Simulation summary

ordered LiNbSe1.5S0.5 [P3m1, trigonal], (11-20) face, 8.6 Å film
functional: HSE06 hybrid DFT
ionization potential: 4.67 eV

CoVS3 [P21/m], (100) surface, 5.8 Å film
functional: r2SCAN meta-GGA
average distance from each atom to its closest neighbor: 2.212 Å
extent of the slab's atomic coordinates along the surface normal: 5.505 Å
smallest interatomic separation: 2.117 Å

Si2CGe [Fmm2], (110) surface, 13.0 Å film
functional: r2SCAN meta-GGA
average distance from each atom to its closest neighbor: 1.906 Å
extent of the slab's atomic coordinates along the surface normal: 11.66 Å
smallest interatomic separation: 1.774 Å

Ag7AuAl2Sb [Cm]
functional: HSE12s
calculated band-gap energy: 0.00 eV